DFT results

Pnma LaFeO3(100) on R3c BiFeO3(11-20); r2SCAN+rVV10; work of separation 2.71 J/m²; shortest distance across 1.92 Å; interface dipole -0.67 eV
Al(111) deposited on TiN(001) (rock salt structure); r2SCAN+rVV10 (remark: this method failed its lab check); work of separation 1.28 J/m²; work of adhesion (at most twice the metal's surface energy) 1.28 J/m²; contact angle 76 degrees
P42/mnm TiO2(100) on Pnma GeSe(100); r2SCAN+rVV10; work of separation 0.31 J/m²; shortest distance across 2.80 Å; interface dipole 0.78 eV
Pb(111) on N-ended TaN(11−21) (ε-TaN structure); r2SCAN+rVV10; work of separation 1.14 J/m²; work of adhesion (at most twice the metal's surface energy) 0.93 J/m²; contact angle 0 degrees; spacing 2.06 Å
Pm$\bar{3}$m NiAl(110) deposited on P$\bar{3}$m1 Ge$_2$Sb$_2$Te$_5$(0001); r2SCAN+rVV10 (remark: this method failed a lab check: work of separation); work of separation 0.71 J/m²
C2/c Y$_2$GeO$_5$(110) deposited on Fmmm Rb$_2$P$_3$(111); r2SCAN+rVV10; work of separation 0.60 J/m²; shortest distance across 2.36 Å; interface dipole 2.13 eV
P42/mmc PtS(110) on P-3m1 Sm2O2Se(01-11); r2SCAN+rVV10; work of separation 0.98 J/m²; shortest distance across 2.17 Å; interface dipole 1.69 eV
P63/mmc Ru(10-11) on Pmc21 InGaN2(010) [wurtzite (10-10)]; r2SCAN+rVV10 (remark: this method failed a lab check: work of separation); work of separation 2.90 J/m²
La(111) deposited on LaScO$_3$(001) (orthorhombic perovskite structure); r2SCAN+rVV10 (remark: this method failed a lab check: a work of adhesion's change between two substrates); work of separation 1.50 J/m²; work of adhesion (at most twice the metal's surface energy) 1.50 J/m²; contact angle 40 degrees
P6$_3$mc CdBr$_2$(0001) [4H polytype] deposited on F$\bar{4}$3m InP(111)B; r2SCAN+rVV10; work of separation 0.24 J/m²; shortest distance across 3.29 Å; interface dipole -0.36 eV
F$\bar{4}$3m ZnS(110) deposited on Pnma Sb$_2$S$_3$(100); r2SCAN+rVV10; work of separation 0.29 J/m²; shortest distance across 2.50 Å; interface dipole 0.70 eV
Pm-3m MgAg(100) on P63/mmc NiAs(10-10); r2SCAN+rVV10; work of separation 1.80 J/m²; shortest distance across 2.48 Å; contact potential -1.59 eV